Computed values

With transition-state theory on r²SCAN+rVV10, we obtain for the reaction [C6H4N3]* + Ru(EtCp)2 → EtCp* + [C6H4N3]Ru(EtCp) (Ru(EtCp)2 = bis(ethylcyclopentadienyl)ruthenium) at a full inhibitor layer of benzotriazole (bound by benzotriazole + OH* → C6H4N3* + H2O; 2.1 per nm²), less one molecule per cell, on amorphous SiO2 with 4.1 OH per nm² (1.45 nm² cell, gas at 10 Pa) (remark: not checked against measurements; from a constrained structure, not a true saddle; one patch of a glass that a learned potential made; the reference layer relaxed to a lower form; the separated products may be too high; the slab has a lower form; with estimated vibrations) a log10(r_net / s⁻¹) per site at 150 °C, competing reactions neglected of -29.4, a log10(r_net / s⁻¹) per site at 250 °C, competing reactions neglected of -23.2 and a log10(r_net / s⁻¹) per site at 350 °C, competing reactions neglected of -18.9.
With transition-state theory on r²SCAN+rVV10, we obtain for the reaction MoCl4* + H2 → MoHCl3* + HCl on amorphous HfO2 (6.7 OH nm⁻²) with co-adsorbed MoCl4 and Cl from MoCl5 dissociation (1.19 nm² cell, gas at 10 Pa) (remark: not checked against measurements; one patch of a glass that a learned potential made) a log10(r_net / s⁻¹) per site at 150 °C, competing reactions neglected of -11.2, a log10(r_net / s⁻¹) per site at 250 °C, competing reactions neglected of -8.3, a log10(r_net / s⁻¹) per site at 350 °C, competing reactions neglected of -6.4 and a log10(r_net / s⁻¹) per site at 450 °C, competing reactions neglected of -5.1.
Calculations on the reaction O-[C3H9Si]* + MoF6 → O-MoF5* + [C3H9Si]F at a full inhibitor layer of (dimethylamino)trimethylsilane (bound by SiMe3(NMe2) + H* → SiC3H9* + C2H7N; 2.7 per nm²), less one molecule per cell, on amorphous Al2O3 film surface with an areal OH density of 7.2/nm² (1.11 nm² cell, gas at 10 Pa) with transition-state theory on HSE06-D3(BJ)//r²SCAN+rVV10 (remark: not checked against measurements; an unconfirmed saddle; one patch of a glass that a learned potential made; the slab has a lower form; with estimated vibrations) yield a log10(r_net / s⁻¹) per site at 250 °C, competing reactions neglected of -4.2, a log10(r_net / s⁻¹) per site at 400 °C, competing reactions neglected of -3.4 and a log10(r_net / s⁻¹) per site at 550 °C, competing reactions neglected of -2.9.
With transition-state theory on r²SCAN+rVV10, we obtain for the reaction HfCp(NMe2)3 → C11H22HfN3* + H* (by C-H scission; HfCp(NMe2)3 = (cyclopentadienyl)tris(dimethylamido)hafnium) at a full inhibitor layer of hexanethiol (bound by HexSH → C6H13S* + ½ H2; 5.7 per nm²), less one molecule per cell, on bare (0001) face of ruthenium (1.57 nm² cell, gas at 10 Pa) (remark: not checked against measurements; from a constrained structure, not a true saddle; the final products' energy is unknown; with estimated vibrations) a log10(r_net / s⁻¹) per site at 150 °C, competing reactions neglected of -54.0, a log10(r_net / s⁻¹) per site at 250 °C, competing reactions neglected of -45.1 and a log10(r_net / s⁻¹) per site at 350 °C, competing reactions neglected of -38.9.